DFT results

At the r²SCAN+rVV10 level, Ba₃(O₂)₇ (Amm2) shows a B0 of 41 GPa. According to r²SCAN, Sc₄ZrN₅ (Cmmm) has a B0 of 226 GPa. At the r²SCAN level, Li₄Ir₇As₆ (Im3̄m) shows a B0 of 171 GPa. At the r²SCAN level, Ga₅V₄O₁₆(PO₄)·H₂O (P1) shows a B0 of 13 GPa. According to r²SCAN, Mg₉In₁₄GeS₃₂ (P1) has a B0 of 71 GPa. At the r²SCAN level, Ba3SrGa2Sb2O12 (P63mc) shows a B0 of 147 GPa. At the r²SCAN level, NaCdInBr₄ (Pnma) shows a B0 of 19 GPa. At the r²SCAN level, ThCo₃ (Pnma) shows a B0 of 114 GPa.